DFT results

Within r2SCAN, Hf2CrSi2 [P4/mbm] is found to have a density of states within about 0.4 eV of the Fermi energy of 0.452 states/eV per atom.
Within HSE06, a (001) slab of AuPtTi [P4/nmm] (slab thickness = 8.5 Å) (remark: doubtful: it includes the strain energy of another functional's geometry) is found to have a specific surface energy of 1.80 J/m².
A (010) slab of ordered Si1.5Ge0.5C [Cm] (slab thickness = 6.2 Å) was studied in r2SCAN, where its calculated E_gap equals 0.00 eV.
Within TASK, Na substituting for Cu in Cu2GeS3 [Imm2] (25% Na) is found to have a density of states within about 0.4 eV of the Fermi energy of 0.064 states/eV per atom.
NiPdGe [P4/nmm] was studied in vdW-DF, where its density of states within about 0.4 eV of the Fermi energy equals 0.232 states/eV per atom.
The (101) surface of ThCr2Si2-type BaRu2As2 [I4/mmm] (7.8 Å film) was studied in r2SCAN+rVV10, where its WF equals 4.22 eV.
Within PET-OMat-S (machine-learned potential), a (11-20) slab of SnY2C [P6_3/mmc] (slab thickness = 5.4 Å) is found to have a specific surface energy of 1.05 J/m².
Na at the Rb position in Rb2HfF6 (rubidium hexafluorohafnate) [P-3m1] (on 1 of 6 sublattice sites) was studied in WC (remark: doubtful: it includes the strain energy of another functional's geometry), where its ΔE_sub equals 0.63 eV.